[DFT (r2SCAN)] (001) orthorhombic B₂NbTi surface (Amm2, orthorhombic): molecular NH₃ adsorption energy (DFT, r2SCAN) = -1.08 eV
[DFT (r2SCAN)] (101̄0) hexagonal BaPt₅ surface (P6/mmm, hexagonal): molecular N₂ adsorption energy (DFT, r2SCAN) = -0.99 eV